Computed values

RPBE on r²SCAN geometries run on bare W(110) slab, one impact of a neutral 50 eV Ar atom, incident at 30° from the normal, on a line that passes 0.55 Å from W at the top and 0.63 Å from W 2.1 Å below the top, slab at 0 K, at the moment of the greatest force on the projectile (remark: not checked against measurements; one trajectory, not a mean) finished: potential energy referenced to the undisturbed surface and a distant projectile = 35.53 eV
RPBE on r²SCAN geometries run on rearranged form of amorphous Si3N4 with F and NH, one impact of a neutral 50 eV Ar atom, incident at 55° from the normal, on a line that passes 0.90 Å from H 0.7 Å above the top and 0.89 Å from N at the top, slab at 0 K, at the moment of the greatest force on the projectile (remark: not checked against measurements; one trajectory, not a mean; a learned potential made the glass) finished: potential energy referenced to the undisturbed surface and a distant projectile = 14.44 eV
r²SCAN+rVV10 on r²SCAN geometries run on monoclinic-phase HfO2(-111) without adsorbates, one impact of a neutral 50 eV Ar atom, incident at 75° from the normal, on a line that passes 1.67 Å from Hf 0.9 Å below the top and 1.94 Å from O 0.4 Å below the top, slab at 0 K, at the moment of the greatest force on the projectile (remark: not checked against measurements; one trajectory, not a mean) finished: potential energy referenced to the undisturbed surface and a distant projectile = 5.65 eV
PBEsol on r²SCAN geometries run on clean Si0.5Ge0.5(100) p(2x2) slab with tilted dimers, one impact of a neutral 50 eV Ar atom, incident at 75° from the normal, on a line that passes 1.37 Å from Ge 1.4 Å below the top and 1.78 Å from Si 0.9 Å below the top, slab at 0 K, at the moment of the greatest force on the projectile (remark: not checked against measurements; one trajectory, not a mean) finished: potential energy referenced to the undisturbed surface and a distant projectile = 5.01 eV